[DD-PBE0 on HSE06 geometries] 4H-SiC, complex of interstitial F and C-site B, 4H polytype, charge -1, spin 1/2, on the quasi-cubic site of C, about Cs symmetry, nucleus: Si with 3 C at 1.88 to 1.90 Å and 1 B at 1.91 Å, 1.91 Å from the atom with the most spin (remark: this charge is never the stable one): atomic spin population (Voronoi partitioning) = 0.056 electrons
[r2SCAN on HSE06 geometries] monoclinic HfO2 [P2_1/c, monoclinic], complex of Hf-site Si and Hf-site La, charge 0, spin 1/2, about C1 symmetry, nucleus: Hf with 7 O at 2.01 to 2.27 Å, 2.14 Å from the atom with the most spin (remark: a lower, rearranged state exists): atomic spin population (Voronoi partitioning) = -0.013 electrons